Calculations on Co3MoNb2Ti2 in #123 (4:4 superlattice) with DFT-PBEsol yield a density of states within about 0.4 eV of the Fermi energy of 1.028 states/eV per atom, a degree of spin polarisation around EF of 2.33 % and a largest on-site spin moment of 1.366 μB. Calculations on SnCrVC in #164 with MS-B86bl yield a density of states within about 0.4 eV of the Fermi energy of 0.645 states/eV per atom, a degree of spin polarisation around EF of 15.31 % and a largest on-site spin moment of 1.475 μB. With BEEF-vdW, we obtain for Fe4CoIr7 in Cmmm (remark: not the ground state) a density of states within about 0.4 eV of the Fermi energy of 1.220 states/eV per atom, a degree of spin polarisation around EF of -0.01 % and a largest on-site spin moment of 2.219 μB. With DFT-PBEsol, we obtain for Ir2FeMo in #123 a density of states within about 0.4 eV of the Fermi energy of 0.835 states/eV per atom. With DFT (r2SCAN), we obtain for Ga2ZnCu4Mn in #123 a density of states within about 0.4 eV of the Fermi energy of 0.304 states/eV per atom, a degree of spin polarisation around EF of -14.14 % and a largest on-site spin moment of 3.691 μB. With LAK, we obtain for Cu2As2SeS in #26 (1:1 superlattice) a density of states within about 0.4 eV of the Fermi energy of 0.076 states/eV per atom. With DFT (r2SCAN), we obtain for Cu5In in #164 a density of states within about 0.4 eV of the Fermi energy of 0.294 states/eV per atom. Calculations on Ag4Pd in #71 with r2SCAN+rVV10 yield a density of states within about 0.4 eV of the Fermi energy of 0.291 states/eV per atom.